Computed values

## rhombohedral PbB2SiO6 (R-3)
LDA results
remark: doubtful: it includes the strain energy of another functional's geometry
formation energy: -2.61 eV/atom

## hexagonal BaMg3Te4 (P63/mmc)
optB88-vdW results
mean electron effective mass: 0.25 m_e

## tetragonal GeNb2SiSb2 (P-4m2)
PBEsol results
formation energy: -0.46 eV/atom

## cubic NiSi2 (Fm-3m), +3.6% (111) biaxial strain
r2SCAN results
lattice constant a: 5.476 Å
density: 4.657 g/cm³
mean distance to the nearest neighbour: 2.321 Å
shortest distance from Si to its first shell of neighbours: 2.321 Å
longest distance from Si to its first shell of neighbours: 2.388 Å
strain normal to the (111) plane: -2.193 %
expt.: unstrained NiSi2 (C1 (CaF2 type), Fm-3m): a = 5.41 Å; unstrained NiSi2 (Fm-3m): density 4.828 g/cm³ (X-ray)